Simulation summary

Q: What does r2SCAN+rVV10 give for the ligand transfer F* + SiCl4 → Cl* + SiFCl3, which hands Cl to a top Hf atom (originally bonded to 6 F) on glassy HfOF2 (1.39 nm² surface cell) (remark: one site of one small amorphous model)?
A: The interatomic Cl-Hf distance in the activated complex (bond made by the reaction) is 2.59 Å, the interatomic Si-F distance in the activated complex (bond made by the reaction) is 1.75 Å, the interatomic Si-Cl distance in the activated complex (bond cleaved by the reaction) is 2.29 Å, the r‡(F-Hf), shorter of two cleaved bonds is 2.21 Å, the F–Hf distance at the saddle point, longer of two bonds broken by the reaction is 3.85 Å and the ν_imag of the transition state (lower bound) is 59 1/cm.

Task: estimate the r2SCAN+rVV10 result for the ligand transfer F* + HCl → Cl* + HF, which hands Cl to a top Hf atom (originally bonded to 6 F) on HfF4 (100) (1.52 nm² surface cell).
Answer: interatomic Cl-Hf distance in the activated complex (bond made by the reaction) 2.61 Å, interatomic H-F distance in the activated complex (bond made by the reaction) 1.28 Å, interatomic H-Cl distance in the activated complex (bond cleaved by the reaction) 1.46 Å, interatomic F-Hf distance in the activated complex (bond cleaved by the reaction) 2.06 Å and ν_imag of the transition state (lower bound) 371 1/cm